Calculated properties

## In-Ga-Zn oxide (amorphous, 3:1:1 metal atomic ratio), O atom (of a hydroxyl; neighbours In at 2.27 Å (which has 6 O), In at 2.28 Å (6 O), In at 2.62 Å (6 O); H at 0.972 Å; 0.97 Å from the defect) at interstitial H (charge +1; as a hydroxyl; nearest metals In at 2.6 Å, In at 2.6 Å, In at 3.0 Å, Ga at 3.2 Å and In at 3.8 Å)
LAK with a full core hole on r²SCAN geometries results
remark: such values missed their lab check; a learned potential made the glass
defect-induced shift of the same atom's O K-edge onset: 1.72 eV
centre-of-gravity shift of the O K-edge absorption spectrum with respect to the same atom in the defect-free cell: 0.71 eV

## low-density a-InGaZnO4 model with ρ = 5.24 g·cm⁻³, O atom (neighbours Zn at 1.85 Å (which has 3 O), Ga at 1.90 Å (5 O), Ga at 1.95 Å (4 O); 3.53 Å from the defect) at an O vacancy (charge 0; the missing O was bonded to 1 In, 1 Ga and 1 Zn; nearest metals Ga at 1.5 Å, In at 1.9 Å, Zn at 3.0 Å, Zn at 3.4 Å and Zn at 3.7 Å)
r²SCAN with a full core hole results
remark: such values missed their lab check; a learned potential made the glass
defect-induced shift of the same atom's O K-edge onset: -0.14 eV
centre-of-gravity shift of the O K-edge absorption spectrum with respect to the same atom in the defect-free cell: 0.23 eV

## In-Ga-Zn oxide (amorphous, 4:1:1 metal atomic ratio), O atom (of a hydroxyl; neighbours In at 2.12 Å (which has 6 O), In at 2.12 Å (5 O), In at 2.38 Å (6 O); H at 0.978 Å; 0.98 Å from the defect) at interstitial H (charge +1; as a hydroxyl; nearest metals In at 2.3 Å, In at 2.6 Å, Zn at 2.6 Å, In at 2.6 Å and In at 2.8 Å)
r²SCAN with a full core hole results
remark: such values missed their lab check; a learned potential made the glass
defect-induced shift of the same atom's O K-edge onset: 2.31 eV
centre-of-gravity shift of the O K-edge absorption spectrum with respect to the same atom in the defect-free cell: 1.10 eV

## amorphous In-Ga-Zn oxide (In:Ga:Zn = 1:1:4), O atom (neighbours Zn at 1.95 Å (which has 4 O), Zn at 1.97 Å (3 O), Zn at 2.00 Å (4 O), In at 2.30 Å (5 O); 1.88 Å from the defect) at an O vacancy (charge +2; the missing O was bonded to 1 In and 3 Zn; nearest metals In at 2.0 Å, Zn at 2.4 Å, Zn at 2.4 Å, Zn at 2.5 Å and Zn at 3.1 Å)
LAK with a full core hole on r²SCAN geometries results
remark: such values missed their lab check; a learned potential made the glass
defect-induced shift of the same atom's O K-edge onset: -0.33 eV
centre-of-gravity shift of the O K-edge absorption spectrum with respect to the same atom in the defect-free cell: -0.02 eV